First-principles data

At the ωB97M-V/SMD//B3LYP-D4 level, Si-O bond breaking by aqueous F⁻/NH₄⁺ etchant in the Si(CH₃)₃-OSiH₃ cluster model of low-k carbon-doped oxide (3 more waters included explicitly, 1 mol dm⁻³ etchant with its components already associated, proceeds associatively) (remark: this method missed its lab check) shows a gas-phase ΔE_el part of the activation Gibbs energy at 25 °C of -7.8 kJ mol⁻¹, a continuum solvation contribution to ΔG‡ at 25 °C of 24.8 kJ mol⁻¹, a ZPE part of the Gibbs barrier (25 °C) of 8.6 kJ mol⁻¹, a thermal enthalpy part of the Gibbs energy barrier at 25 °C of -0.8 kJ mol⁻¹ and a ΔG‡ − ΔH‡ at 25 °C (entropic term, −TΔS‡) of 56.1 kJ mol⁻¹.
At the r2SCAN meta-GGA level, an O atom (bonded to 1 In, 1 Ga and 1 Zn; 2.87 Å from the defect) at an O vacancy holding one H (charge +1; as H on metal; the missing O was bonded to 1 In, 1 Ga and 2 Zn; nearest metals Zn at 1.8 Å, In at 2.2 Å, Zn at 2.3 Å, Zn at 3.0 Å and Ga at 3.1 Å) in a-InGaZnO₄ model prepared by cooling at 3 K/ps (remark: such values missed their lab check; a learned potential made the glass) shows a ¹⁷O C_Q of 4.88 MHz and a η_Q of 0.88.